DFT results

Compound, Space group, Theory, Volume [Å³ per atom]
GdSn22SbO48, Cm, r2SCAN meta-GGA, 12.2